First-principles data

4H-SiC(0001):H (one H on every first-layer Si), Cl atom (in ClMoO2; bonded to Mo) of the adsorbed product of the step Si-H* + MoO2Cl2 → Si-MoO2Cl* + HCl, coverage 1.02 per nm²; PBEsol ΔSCF on r2SCAN+rVV10 geometries (remark: its lab check passed, but had no case like this; the product may have lower forms); core-level Cl 2p3/2 binding energy (from the vacuum level of the adsorbate-free surface, calibrated to one measured line): 204.49 eV